Task: estimate the HISS result for Pu2Ni2Sn [P4/mbm] (remark: not the ground state).
Answer: theoretical band gap 0.00 eV

Task: estimate the HISS+SOC result for BaPtGa2(11-20) surface [R-3m] (8.6 Å thick film).
Answer: theoretical band gap 0.00 eV